At the GW (G0W0@r2SCAN) level, Ca₄H₅N [Immm] shows a computed Eg of 3.04 eV.

At the DFT-PBE level, UHf2Mo2 [R-3m] shows a computed Eg of 0.00 eV.

According to DFT-HSE06, silver(I) orthoborate-II [R3̄c] has a computed Eg of 2.48 eV.

At the G0W0 with spin-orbit coupling level, lanthanum oxyselenide (La₂O₂Se) [P3̄m1] shows a computed Eg of 3.86 eV.